According to r2SCAN+rVV10 shifted to the HSE06 gap, MnBa2As2 (space group Ibam) has a long-wavelength limit of the optical refractive index n_∞ of 3.01, an electronic dielectric constant of 9.05, a 589 nm refractive index of 3.56, an optical birefringence (λ → ∞) of 0.240, an optical birefringence at 589 nm of 0.731 and a photon energy hν at the 1 per micron onset of direct absorption of 1.42 eV.
At the r2SCAN+rVV10 shifted to the HSE06 gap level, Tl3FrCl8 (space group P-3m1) shows a long-wavelength limit of the optical refractive index n_∞ of 1.71, an electronic dielectric constant of 2.94, a 589 nm refractive index of 1.79, an optical birefringence (λ → ∞) of 0.058, an optical birefringence at 589 nm of 0.077 and an Abbe number of 11.
At the r2SCAN+U+rVV10 shifted to the HSE06 gap level, Ga2MnBr4Cl4 (space group C2/m) shows a long-wavelength limit of the optical refractive index n_∞ of 1.81, an electronic dielectric constant of 3.27, a 589 nm refractive index of 1.84, an optical birefringence (λ → ∞) of 0.115, an optical birefringence at 589 nm of 0.129 and an Abbe number of 32.
According to r2SCAN shifted to the HSE06 gap, WCe3N6 (space group Cmc2_1) has a long-wavelength limit of the optical refractive index n_∞ of 2.94, an electronic dielectric constant of 8.66, a 589 nm refractive index of 3.37, an optical birefringence (λ → ∞) of 0.078, an optical birefringence at 589 nm of 0.093 and a photon energy hν at the 1 per micron onset of direct absorption of 2.55 eV.
According to r2SCAN shifted to the HSE06 gap, hexagonal Li3P (space group P63/mmc) has a long-wavelength limit of the optical refractive index n_∞ of 2.49, an electronic dielectric constant of 6.19, a 589 nm refractive index of 2.73, an optical birefringence (λ → ∞) of 0.053, an optical birefringence at 589 nm of 0.103 and a photon energy hν at the 1 per micron onset of direct absorption of 2.82 eV.
In the lab, Ti2O3 (R-3c) shows an electronic permittivity of 27.7 (along c, IR reflectance oscillator fit). According to r2SCAN+U shifted to the HSE06 gap, Ti2O3 (space group Cm) has a long-wavelength limit of the optical refractive index n_∞ of 2.28, an electronic dielectric constant of 5.20, a 589 nm refractive index of 2.54, an optical birefringence (λ → ∞) of 0.173, an optical birefringence at 589 nm of 0.212 and a photon energy hν at the 1 per micron onset of direct absorption of 1.98 eV.
At the r2SCAN+U shifted to the HSE06 gap level, V3ZnO8 (space group Iba2) shows a long-wavelength limit of the optical refractive index n_∞ of 2.17, an electronic dielectric constant of 4.71, a 589 nm refractive index of 2.26, an optical birefringence (λ → ∞) of 0.086, an optical birefringence at 589 nm of 0.099 and an Abbe number of 16.
According to r2SCAN+rVV10 shifted to the HSE06 gap, NpSrK2Te4 (space group P2/m) has a long-wavelength limit of the optical refractive index n_∞ of 2.49, an electronic dielectric constant of 6.18, a 589 nm refractive index of 2.63, an optical birefringence (λ → ∞) of 0.281, an optical birefringence at 589 nm of 0.317 and a photon energy hν at the 1 per micron onset of direct absorption of 1.43 eV.
At the r2SCAN+rVV10 shifted to the HSE06 gap level, MgSiSe3 (space group P2_1/c) shows a long-wavelength limit of the optical refractive index n_∞ of 2.39, an electronic dielectric constant of 5.70, a 589 nm refractive index of 2.53, an optical birefringence (λ → ∞) of 0.051, an optical birefringence at 589 nm of 0.075 and an Abbe number of 12.
At the r2SCAN+rVV10 shifted to the HSE06 gap level, C11H8ClN3O (space group P-1) shows a long-wavelength limit of the optical refractive index n_∞ of 1.86, an electronic dielectric constant of 3.45, a 589 nm refractive index of 1.93, an optical birefringence (λ → ∞) of 0.528, an optical birefringence at 589 nm of 0.619 and an Abbe number of 15.
At the r2SCAN+U shifted to the HSE06 gap level, CoBa2CsO4 (space group Cmcm) shows a long-wavelength limit of the optical refractive index n_∞ of 1.90, an electronic dielectric constant of 3.61, a 589 nm refractive index of 1.96, an optical birefringence (λ → ∞) of 0.103, an optical birefringence at 589 nm of 0.133 and an Abbe number of 17.
According to r2SCAN+rVV10 shifted to the HSE06 gap, cubic Na3SbSe4 (space group I-43m) has a long-wavelength limit of the optical refractive index n_∞ of 2.41, an electronic dielectric constant of 5.81, a 589 nm refractive index of 2.66, a photon energy hν at the 1 per micron onset of direct absorption of 2.58 eV, a calculated absorption onset relative to the band gap of 0.65 eV and a photon energy hν at the 10 per micron onset of direct absorption of 2.94 eV.
According to r2SCAN shifted to the HSE06 gap, NaPt(SO4)2 (space group C2/m) has a long-wavelength limit of the optical refractive index n_∞ of 1.81, an electronic dielectric constant of 3.28, a 589 nm refractive index of 1.87, an optical birefringence (λ → ∞) of 0.059, an optical birefringence at 589 nm of 0.066 and an Abbe number of 12.
At the r2SCAN+rVV10 shifted to the HSE06 gap level, TlRbGeSeS2 (space group C2/m) shows a long-wavelength limit of the optical refractive index n_∞ of 2.36, an electronic dielectric constant of 5.58, a 589 nm refractive index of 2.56, an optical birefringence (λ → ∞) of 0.127, an optical birefringence at 589 nm of 0.135 and a photon energy hν at the 1 per micron onset of direct absorption of 2.75 eV.
At the r2SCAN+rVV10 shifted to the HSE06 gap level, Fr2SeBr4Cl2 (space group I4/mmm) shows a long-wavelength limit of the optical refractive index n_∞ of 2.20, an electronic dielectric constant of 4.85, a 589 nm refractive index of 2.41, an optical birefringence (λ → ∞) of 0.188, an optical birefringence at 589 nm of 0.314 and an Abbe number of 6.3.
According to r2SCAN shifted to the HSE06 gap, beta-Na2S2 has a long-wavelength limit of the optical refractive index n_∞ of 1.95, an electronic dielectric constant of 3.81, a 589 nm refractive index of 2.07, an optical birefringence (λ → ∞) of 0.414, an optical birefringence at 589 nm of 0.459 and a photon energy hν at the 1 per micron onset of direct absorption of 2.36 eV.